| compound | symmetry | system | functional | remark | surface energy [J/m2] |
|---|---|---|---|---|---|
| (110) Rh8Ni surface | I4/mmm, no. 139 | thickness t = 16.9 Å | HSE06 | doubtful: it includes the strain energy of another functional's geometry | 2.57 |
| (110) TaNi4Al5 surface | P4/mmm, no. 123 | thickness t = 6.0 Å | HSE06 | doubtful: it includes the strain energy of another functional's geometry | 1.93 |
| (10-10) Rh2NiIn3 surface | P-3m1, no. 164 | thickness t = 11.6 Å | PET-OMat-S (machine-learned potential) | - | 1.07 |
| (100) TaNb2C3 surface | P4/nmm, no. 129 | thickness t = 7.9 Å | r²SCAN+SOC | - | 3.33 |
| RhTeS2 | R-3m | (11-20) surface, 5.3 Å film | SevenNet-l3i5 (machine-learned potential) | - | 0.50 |
| (10-10) GdCuIn surface | P-62m, no. 189 | thickness t = 19.2 Å | PBEsol | - | 1.41 |
| (110) La4YCu5 surface | P4/mmm, no. 123 | thickness t = 5.0 Å | PET-OMat-S (machine-learned potential) | - | 0.64 |
| (110) Nb2VMo surface | Fm-3m, no. 225 | thickness t = 11.2 Å | LDA | doubtful: it includes the strain energy of another functional's geometry | 2.69 |
| IrBiTe | P213 | (001) surface, 16.3 Å film | LDA | doubtful: it includes the strain energy of another functional's geometry | 1.07 |
| Mg2Pd2In3 | C2/m | (100) surface, 4.6 Å film | MACE-MPA-0 (machine-learned potential) | - | 0.79 |
| (100) Pt4Sn surface | I4/m, no. 87 | thickness t = 9.4 Å | MS0 | doubtful: it includes the strain energy of another functional's geometry | 1.56 |
| SrIrCoB2 | I-4m2 | (100) surface, 7.5 Å film | r²SCAN+rVV10 | - | 2.20 |
| (110) ZrTi2C3 surface | I4/mmm, no. 139 | thickness t = 4.4 Å | BEEF-vdW | doubtful: it includes the strain energy of another functional's geometry | 1.67 |
| MgZrPdCu | F-43m | (110) surface, 6.8 Å film | r2SCAN | - | 1.46 |
| Cr5Mn | C2/m | (110) surface, 10.6 Å film | PBEsol | - | 3.81 |
| (110) MnGaB surface | Cmmm, no. 65 | thickness t = 5.5 Å | HSEsol | doubtful: it includes the strain energy of another functional's geometry | 1.35 |